DFT results

RPBE//r²SCAN+rVV10 gives the reaction Si2H6(g) + H* → SiH3* + SiH4(g) (exchange with a surface group; the molecule's Si atom gives one of its own H atoms to the leaving group, and takes the surface's) at a surface Ge atom next to Si on Si(001)-2x1:H (2.36 nm² cell) (remark: not checked against measurements; a higher saddle may lie on the way) an activation energy from the adsorbed state of 1.46 eV, an energy of the transition state above the separated reactants of 1.85 eV, a reverse barrier from an intermediate of 1.88 eV and an overall reaction barrier, maximum energy rise from any state to a subsequent state, including product desorption of 1.85 eV.

HSE06-D3(BJ)//r²SCAN+rVV10 gives the reaction Si-H* + HfCpCl3 → Si-HfCl3* + CpH (HfCpCl3 = trichloro(cyclopentadienyl)hafnium) on Si(100)-(2×1), with one H on each dimer atom (1.18 nm² cell) (remark: r2SCAN+rVV10 missed its lab check on barriers; the saddle may be that of another motion) an activation barrier from the adsorbed state of 1.97 eV and a saddle-point energy relative to the isolated reactants of 1.30 eV.

r²SCAN+rVV10 predicts that the reaction Ru(C6H6)(chd) → Ru(chd)* + C6H6* (Ru(C6H6)(chd) = (benzene)(1,3-cyclohexadiene)ruthenium) at a full inhibitor layer of acetic acid (bound by AcOH → C2H3O2* + ½ H2; 5.6 per nm²), less one molecule per cell, on clean TiN (100) facet (1.78 nm² cell) (remark: not checked against measurements; from a constrained structure, not a true saddle; its electronic state is in doubt) has an activation barrier from the adsorbed state of 0.89 eV.

HSE06-D3(BJ)//r²SCAN+rVV10 gives the etch step *AlCl2 + Cl2(g) → *AlCl2-Cl + Cl (on 1 Al and 1 N) (Cl2 splitting its Cl-Cl bond; once the site has reacted with 2 Cl2) on bare AlN(10-10) (0.93 nm² cell) (remark: not checked against measurements; a barrierless path may exist; a higher saddle may lie on the way; a lower path may exist; the saddle covers only a later part of the step) an E<sub>a</sub> from the initial state of the path of 0.15 eV and a ΔE<sub>TS</sub> (relative to the separated reactants) of -3.23 eV.

RPBE//r²SCAN+rVV10 predicts that the reaction Sc (adatom) + In (top layer) → Sc (top layer) + In (adatom) (an adatom's exchange into the top layer) on clean InN(11-20) surface (1.40 nm² cell) (remark: not checked against measurements) has a forward barrier from an intermediate state of -0.11 eV, a ΔE‡_rev of 3.37 eV and an overall energy barrier (largest rise from any state to a later one) of 0.06 eV.

r²SCAN+rVV10 gives the reaction OctSH → C8H17S* + H* (by S-H scission; OctSH = 1-octanethiol) on amorphous Al<sub>2</sub>O<sub>3</sub> with 7.2×10¹⁴ OH/cm² (2.22 nm² cell) (remark: this method missed its lab check on barriers; one patch of a glass that a learned potential made; the slab has a lower form) an activation barrier from the adsorbed state of 0.68 eV and a saddle-point energy relative to the isolated reactants of -0.63 eV.

rev-vdW-DF2//r²SCAN+rVV10 predicts that the reaction PH3(g) → PH2* + H* (dissociative adsorption; PH2 goes to the Si atom and H to the Sn atom) at the two atoms of one dimer (bare Si and bare Sn) on clean (001) surface of silicon with 2×1 periodicity (2.36 nm² cell) (remark: r2SCAN+rVV10 missed its lab check on barriers) has an activation energy from the adsorbed state of 1.12 eV, an energy of the transition state above the separated reactants of -0.12 eV and a ΔE‡_rev of 1.17 eV.

HSE06-D3(BJ)//r²SCAN+rVV10 gives the etch step (*N)2(*NH)SiCl + HCl(g) → (*N)2SiCl2···*NH2 (HCl adding across the Si-N back bond (to *NH)) on Cl/NH-terminated β-Si<sub>3</sub>N<sub>4</sub>(0001) (6.0 Cl/nm², 6.0 NH/nm²) (1.50 nm² cell) (remark: r2SCAN+rVV10 missed its lab check on barriers) an activation energy from the adsorbed state of 1.99 eV, a ΔE<sub>TS</sub> vs. isolated reactants of 1.80 eV, a backward activation energy E<sub>a</sub>,b of 0.08 eV and an overall energy barrier (largest rise from any state to a later one) of 1.99 eV.